Simulation summary

tetragonal BaMnO₂ (space group P4/mmm, no. 123) by r2SCAN+rVV10 -> volume 15 Å³/atom
cubic CrFeCoSi (space group F-43m, no. 216) by r2SCAN meta-GGA -> density 7.50 g/cm³, energy above competing phases 138 meV/atom, cohesive energy 4.56 eV/atom, states at Fermi level 0.47 per eV per atom
rhombohedral RuRh₄Ga₅ (space group R-3m, no. 166) by r2SCAN meta-GGA -> net magnetic moment 0.0 μB/atom
orthorhombic Ta₃Ru₂Rh (space group Pmma, no. 51) by r2SCAN meta-GGA -> volume 16 Å³/atom